Computed values

We ran PBEsol+DMFT on trigonal Mn6N (P-31m) (+1.6% biaxial (0001) strain at constant perpendicular cell length) and found that its largest lasting moment of a d shell in the paramagnet is 0.722 μB, its largest instantaneous moment of a d shell is 2.228 μB and its mass enhancement of the quasiparticles is 1.930.